First-principles data

At the r2SCAN level, Sr3BiO6 (R-3) shows a ρλ along the worst axis of 58.2 ×10⁻¹⁶ Ω m² and a charge-current spin polarization Pj of -100 %.